Simulation summary

With DFT (LDA), we obtain for C6H9N3S2 (P21) (+3% biaxial strain in the (001) plane) a conduction-band effective mass of 2.13 m_0.
With DFT (r2SCAN), we obtain for ZnWO4 (P2/c) (on the lattice of MnWO4) a conduction-band effective mass of 1.50 m_0.
With DFT (PBEsol), we obtain for TlTaF6 (R-3m) (remark: doubtful) a conduction-band effective mass of 4.74 m_0.
Calculations on CdZnSSe (R3m) (+3.38% shear strain between [1-100] and [0001]) with DFT (r2SCAN) yield a conduction-band effective mass of 0.14 m_0.